formula; case; functional; remark; segregation energy from its most stable site in bulk Rh (negative if bound) [eV]
O interstitial at the asymmetric Σ27 (1 -4 1)/(-11 -4 5) grain boundary in fcc Rh (35.4° misorientation); site at rank 3 of 146 in descending stability according to a machine-learned interatomic potential, solute atoms per area 1.09 nm⁻²; DFT-r2SCAN; not checked against measurements; -2.10